First-principles data

ωB97M-V//r2SCAN+rVV10 run on fluorinated α-Al2O3(0001), θ(F) = 10.2 nm⁻², ligand transfer F* + AlH(CH3)2 → H* + AlF(CH3)2, which hands H to a top Al atom (originally bonded to 2 O and 2 F), surface unit cell of 1.37 nm² (remark: not checked against measurements; the starting site has a lower form) finished: adsorption energy before reaction (negative if bound) = -1.77 eV, reaction energy (from the separated reactants to the separated products) = -0.26 eV, reaction energy (from the separated reactants to the adsorbed products, before desorption) = -2.18 eV, desorption energy of the gaseous product = 1.92 eV
r2SCAN+rVV10 run on SiO2(101) surface (α-cristobalite) bearing 4.9 OH/nm² as single silanols, reaction O-Co(C5H5)* + H2S → O-Co(SH)* + CpH (co-reactant's ligand exchange; following O-H* + CoCp2 → O-Co(C5H5)* + CpH; the grafted Co is bonded to one O and one OH of the surface), surface cell area 1.63 nm² (remark: not checked against measurements; its electronic state is in doubt; the reference surface isn't in its lowest form) finished: adsorption energy before reaction (negative if bound) = -1.05 eV, reaction energy (from the separated reactants to the separated products) = 0.18 eV, reaction energy (from the separated reactants to the separated products, at the best site found) = 0.04 eV, reaction energy (from the separated reactants to the adsorbed products, before desorption) = -0.87 eV
RPBE//r2SCAN+rVV10 run on fivefold site on the (100) surface of ScF3, ligand transfer F* + SiCl(CH3)3 → Cl* + SiF(CH3)3, which hands Cl to a top Sc atom (originally bonded to 5 F), surface unit cell of 1.62 nm² (remark: not checked against measurements) finished: adsorption energy before reaction (negative if bound) = -0.03 eV, reaction energy (from the separated reactants to the separated products) = -0.02 eV, reaction energy (from the separated reactants to the adsorbed products, before desorption) = 0.02 eV, desorption energy of the gaseous product = -0.04 eV
r2SCAN+rVV10 run on bare Ir(111), reaction CoCp2 → Co(C5H5)* + C5H5* (dissociative adsorption), 1.02 nm² cell (remark: not checked against measurements) finished: adsorption energy before reaction (negative if bound) = -1.77 eV, reaction energy (from the separated reactants to the product) = -4.08 eV, reaction energy (from the separated reactants to the product, at the best site found) = -4.16 eV